| crystal | space group | functional | formation energy [eV per atom] |
|---|---|---|---|
| Na<sub>6</sub>TeO<sub>6</sub> | R-3 | r2SCAN | -1.65 |
| Ca<sub>3</sub>Bi<sub>2</sub>O (calcium bismuth oxide) | Cmcm | r2SCAN+rVV10 | -1.69 |